crystal & symmetry & theory & remark & result \\
\hline
Cd2 Hf1 O4 & C2/m, monoclinic & EV93 & - & m$_{h}$* (harmonic average over directions) 1.602 m_e \\
Cd2 Hg1 S3 Se1 Zn1 & Pm, monoclinic & DFT (LDA) & - & m$_{h}$* (harmonic average over directions) 0.124 m_e; highest Γ-point phonon frequency of the simulation cell 302.9 1/cm \\
CaNbNO2 & P4mm & SCAN+rVV10 & - & m$_{h}$* (harmonic average over directions) 0.662 m_e \\
As1 Ca2 F1 & Pmmn, orthorhombic & r2SCAN+D4 & - & m$_{h}$* (harmonic average over directions) 0.363 m_e; highest Γ-point phonon frequency of the simulation cell 333.1 1/cm \\
Ag3 F1 O4 S1 & P$\bar{4}$3m, cubic & DFT-PBEsol & - & m$_{h}$* (harmonic average over directions) 1.321 m_e; polycrystalline shear modulus in the Voigt-Reuss-Hill approximation 3.47 GPa; Hill-averaged Young's modulus 10.26 GPa; elastic stiffness coefficient c$_{11}$ 79.89 GPa; elastic stiffness coefficient c$_{12}$ 71.91 GPa \\
Cd1 Li2 S1 Se1 Sn1 Te2 & Cm, monoclinic & DFT (r2SCAN) & doubtful & m$_{h}$* (harmonic average over directions) 0.726 m_e \\
Ag2Sc4BiAsSe4 & C222 & DFT (LDA) & doubtful & m$_{h}$* (harmonic average over directions) 3.388 m_e \\
S3 Sc1 Y1 & C2/m, monoclinic & r2SCAN+D3(BJ) & - & m$_{h}$* (harmonic average over directions) 1.081 m_e; highest Γ-point phonon frequency of the simulation cell 344.6 1/cm; excess enthalpy over a mechanical mixture of P$\bar{3}$m1 Sc$_{2}$S$_{3}$ and P$\bar{3}$m1 Y$_{2}$S$_{3}$ 16.79 meV atom⁻¹ \\